DFT results

Formula  Symmetry  System  Method  Remark  Result
trigonal F6GaNb  P312  Mo substitutional on Nb (Mo_Nb), 1 in 6  r2SCAN  -  net spin magnetization integrated over the cell 0.998 Bohr magnetons; largest single-site spin moment (m_max) 0.876 Bohr magnetons
rock-salt PbTe  Fm-3m  Gd substituting for Pb, 1 in 16  PBEsol  doubtful  net spin magnetization integrated over the cell 7 Bohr magnetons; largest single-site spin moment (m_max) 6.847 Bohr magnetons
rhombohedral CrNaSe2  R3m  As substitutional on Se (As_Se) (site 2 of 2), 1 in 14  r²SCAN+rVV10  -  net spin magnetization integrated over the cell 20.02 Bohr magnetons; largest single-site spin moment (m_max) 3.069 Bohr magnetons
orthorhombic ordered In0.6Ga0.4N  Imm2  neutral In vacancy defect (Vac_In) (site 2 of 2), 30-atom cell  AM05  -  net spin magnetization integrated over the cell 3 Bohr magnetons; largest single-site spin moment (m_max) 0.525 Bohr magnetons
rhombohedral Cl6InTiTl2  R-3  Pt substitutional on Ti (Pt_Ti), 1 in 4  MS-PBEl  doubtful  net spin magnetization integrated over the cell 1.99 Bohr magnetons
Nb6Mn3O11  P-3m1  neutral O vacancy (next to 4 Nb), 40-atom cell  r²SCAN+rVV10  not the ground state; doubtful: the moment doesn't fit the electron count, so bands are partly filled on this k-mesh  net spin magnetization integrated over the cell 29.88 Bohr magnetons; largest single-site spin moment (m_max) 4.336 Bohr magnetons
Cs4TeHI  I4mm  neutral Cs vacancy (next to 2 H), 35-atom cell  DD-RSH-CAM  -  net spin magnetization integrated over the cell 1 Bohr magnetons; largest single-site spin moment (m_max) 0.260 Bohr magnetons
Cd5Hg2S6Se  Imm2  neutral Cd vacancy (site 3 of 5), 28-atom cell  r²SCAN+D3(BJ)-ATM  doubtful: the moment doesn't fit the electron count, so bands are partly filled on this k-mesh  net spin magnetization integrated over the cell 1.72 Bohr magnetons; largest single-site spin moment (m_max) 0.323 Bohr magnetons
tetragonal K2MgSnTe4  I-42m  neutral Mg vacancy defect (Vac_Mg), 32-atom cell  LDA  doubtful  net spin magnetization integrated over the cell 0.000 Bohr magnetons
monoclinic La3LuO6  Pm  neutral La vacancy defect (Vac_La) (site 2 of 3), 30-atom cell  optB86b-vdW  doubtful  net spin magnetization integrated over the cell 3.001 Bohr magnetons
triclinic CoGe6Mg7O21  P-1  close pair  r²SCAN+rVV10  doubtful: the run may have ended in a false, metastable or unconverged electronic or spin state  net spin magnetization integrated over the cell 0.000 Bohr magnetons; largest single-site spin moment (m_max) 0.045 Bohr magnetons
double perovskite Sr2AlTaO6  Fm-3m  V substituting for Al, 1 in 4  LDA+U  -  net spin magnetization integrated over the cell 2 Bohr magnetons; largest single-site spin moment (m_max) 1.746 Bohr magnetons
Mo3VS6Se2  P-6m2  Sb substituting for Mo (site 2 of 2), 1 in 9  r²SCAN+rVV10  doubtful: the moment doesn't fit the electron count, so bands are partly filled on this k-mesh  net spin magnetization integrated over the cell 2.994 Bohr magnetons; largest single-site spin moment (m_max) 1.060 Bohr magnetons
monoclinic FeRbSe2  C2/c  neutral Rb vacancy defect (Vac_Rb), 32-atom cell  HLE16  doubtful: the moment doesn't fit the electron count, so bands are partly filled on this k-mesh  net spin magnetization integrated over the cell 0.557 Bohr magnetons; largest single-site spin moment (m_max) 3.422 Bohr magnetons
cubic Cl6KV  F-43m  W substitutional on vanadium (W_V), 1 in 4  B1WC  -  net spin magnetization integrated over the cell 1 Bohr magnetons; largest single-site spin moment (m_max) 0.274 Bohr magnetons
hexagonal Al2O3  P6_3/mmc  neutral Al vacancy defect (Vac_Al) (6-fold site), 40-atom cell  vdW-DF-C09  -  net spin magnetization integrated over the cell 2.999 Bohr magnetons; largest single-site spin moment (m_max) 0.459 Bohr magnetons